Computed values

CoFe2Ge in F-43m, manganese substituting for cobalt (Mn_Co), sublattice concentration 1/8 / vdW-DF2 (remark: doubtful) / DOS within ~0.4 eV of EF: 0.737 states/eV per atom / spin polarisation of the electronic states near the Fermi level: -1.09 % / total magnetization of the cell: 37.93 μ_B / highest spin magnetic moment among all atomic sites: 2.620 μ_B
In3AgAu6 in P2_1/m, neutral gold-on-indium antisite defect (Au_In) (next to 1 Ag and 8 Au), pure-element reservoirs, 40-atom supercell / SevenNet-0 (machine-learned potential) / defect formation energy: 0.7 eV
Ca4YSe5 in I4/m, (100) surface, 9.2 Å film / DFT-r2SCAN / mean distance to the closest neighbouring atom: 2.847 angstrom / slab thickness d between the centres of the outermost atoms: 8.624 angstrom / shortest interatomic distance d_min: 2.742 angstrom
MoTa2HfC3 in Cm / DFT-PBEsol / average volume per atom: 12 A^3/atom
SrCa2Zn2 in C2/m, La substituting for Sr, 1 in 5 / vdW-DF2 (remark: doubtful: it includes the strain energy of another functional's geometry) / substitutional energy: 0.1 eV
HfGa2 in Cmmm, neutral Hf vacancy, 36-atom cell / DFT-r2SCAN / mean outward displacement of first-shell atoms from the defect site: -0.099 angstrom / largest displacement of a host atom: 0.238 angstrom
In3GaP2Sb2 in R3m, (11-20) surface, 8.6 Å film / DFT-r2SCAN / surface energy γ: 0.5 J/m²
PtBaGe3 in I4mm / r²SCAN+SOC / DOS within ~0.2 eV of EF: 0.335 states/eV per atom